{"formula": "4H-SiC", "case": "vanadium-for-silicon substitution next to a fluorine-for-carbon substitution, 4H polytype, charge +2, spin 1, on the hexagonal site of C and the quasi-cubic site of Si, about C1 symmetry, nucleus: V with 3 C at 1.99 to 2.03 Å and 1 F at 2.06 Å, part of the defect and with the most spin", "xc": "DD-PBE0 on HSE06 geometries", "remark": "transition-metal guests' couplings missed their lab check; the orbital term is left out, and may be large", "isotropic ⁵¹V hyperfine coupling a [MHz]": -76.9, "axial ⁵¹V hyperfine coupling b (A∥ = a + 2b) [MHz]": 13.7}